Calculated properties

We ran r²SCAN on Ge3C2S2 in P3 (+3% biaxial strain in the (0001) plane) and found that its unit-cell edge length a is 10.05 Å, its unit-cell edge length c is 3.306 Å, its ρ is 3.517 g/cm^3, its mean NN distance is 1.978 Å, its shortest bond length from S to its first coordination sphere is 2.209 Å and its maximum first-shell bond length around sulfur is 2.355 Å.